tetragonal Cs2SeF4Cl2 (I4/m), Br at the Cl position (Br_Cl), 1/8 substitution by DFT-PBEsol -> cell length a 7.270 Å, c-axis length 9.739 Å, mean shortest interatomic distance from the doping site 2.618 Å, change in average atomic volume 0.595 %
La3GeSe2 (C2/m) by DFT-r2SCAN -> cell length a 7.558 Å, lattice parameter b 13.13 Å, c-axis length 4.381 Å
monoclinic AlBiB2O6 (C2), Zn at the Al position (Zn_Al), 1/4 substitution by DFT-PBEsol -> cell length a 7.181 Å, lattice parameter b 5.944 Å, c-axis length 7.060 Å, average bond length at the dopant site (4 nearest neighbors) 1.878 Å, change in average atomic volume 1.875 %
In2GaTeSe2 (Cm) by HSE06+D3 -> cell length a 21.00 Å, lattice parameter b 4.039 Å, c-axis length 9.017 Å, D_calc 5.262 g/cm³, average nearest-neighbor distance 2.619 Å, lattice angle β of the conventional cell 105.1 °
tetragonal NiCo2Y3 (P4/mmm) by DFT-r2SCAN -> cell length a 3.391 Å, c-axis length 10.10 Å, D_calc 6.340 g/cm³, average nearest-neighbor distance 2.917 Å, shortest nearest-neighbor distance 2.904 Å
SrRhZnIn (R3m), Pt substituting for Rh, 1 in 8 by DFT-r2SCAN -> cell length a 4.408 Å, c-axis length 17.38 Å, average bond length at the dopant site (6 nearest neighbors) 2.693 Å, change in average atomic volume 0.158 %
orthorhombic In4AuPdSr2 (Amm2), Ni at the Pd position (Ni_Pd), 1/4 substitution by DFT-r2SCAN -> cell length a 7.856 Å, lattice parameter b 4.540 Å, c-axis length 11.28 Å, average bond length at the dopant site (9 nearest neighbors) 2.923 Å, change in average atomic volume -0.434 %
trigonal SnNbS2Se2 (P-3m1), vanadium at the Sn position, 1/4 substitution by r2SCAN+rVV10 -> cell length a 3.574 Å, c-axis length 11.86 Å, average bond length at the dopant site (6 nearest neighbors) 2.439 Å, change in average atomic volume -2.877 %